Computed values

MgCu2-type Al<sub>2</sub>Lu, Sr<sub>Lu</sub>, sublattice concentration 1/8
functional: PBEsol
substitution energy: 1.13 eV

Al<sub>6</sub>ZnSiN<sub>8</sub> in Pm, neutral Al<sub>i</sub>, supercell size: 32 atoms, reference: pure elements
functional: PBE
formation energy: 7.14 eV

α-cristobalite silicon dioxide(001), film thickness 10.6 Å
functional: HSE06@PBE
theoretical band gap: 5.48 eV
measured: bulk SiO2 (hexagonal, P3121): band gap = 8.9 eV (direct)

GaCaGeH(11-20) in P3m1, film thickness 8.3 Å
functional: LDA
ionization potential: 4.24 eV

osbornite (titanium mononitride)
functional: PBE
density of states within about 0.2 eV of the Fermi level: 0.426 states/eV per atom
mean Fermi velocity: 6.995 10⁵ m/s

m-hafnia(001), film thickness 7.9 Å
functional: HSE06@PBE
electron affinity: 2.33 eV
measured: HfO2 (phase not stated): electron affinity = 2.7 eV

TiSiO4 in Pmc21, (010) surface, 15.3 Å film
functional: SCAN
ionization potential: 6.81 eV

PtNiGeSi in P4mm
functional: LDA
density of states within about 0.2 eV of the Fermi level: 0.272 states/eV per atom
mean Fermi velocity: 6.061 10⁵ m/s

PbMgSeTe in R3m, neutral V<sub>Se</sub>, supercell size: 28 atoms, reference: pure elements
functional: PBE
formation energy: 2.52 eV

Bi<sub>2</sub>MnTe<sub>4</sub>, 2D slab
functional: PBEsol
ionization potential: 4.65 eV

AlP, sheet
functional: PBE+D3
mean in-plane Young's modulus of the sheet: 57.74 N/m

SnSi4C5 in Imm2
functional: PBE
theoretical widest gap near the Fermi level: 0.916 eV
theoretical gap between filled and empty levels: 0.916 eV